Computed values

Compound, System, Theory, Remark, ¹¹⁵In hyperfine tensor average (Axx + Ayy + Azz)/3 [MHz], Weakest principal hyperfine coupling to the indium-115 nucleus [MHz], Intermediate-magnitude principal value of the ¹¹⁵In hyperfine tensor [MHz], Largest-magnitude principal value of the ¹¹⁵In hyperfine tensor [MHz]
low-density amorphous InGaZnO4 (4.75 g/cm³), "In atom (neighbours O at 2.07, 2.08, 2.09 and 2.15 Å; nearest metal Ga at 3.12 Å; 2.27 Å from the defect) at an O vacancy (charge +1; the missing O was bonded to 3 In; nearest metals In at 2.0 Å, In at 2.3 Å, In at 2.4 Å, Ga at 3.3 Å and Ga at 3.7 Å)", HSE06 on r2SCAN geometries, not checked against measurements; a learned potential made the glass; this method's Ga and In couplings were 30 to 70% too small in two measured radicals; the isotropic part lacks core polarization; this form is never the stable one in HSE06, 565, 534, 540, 620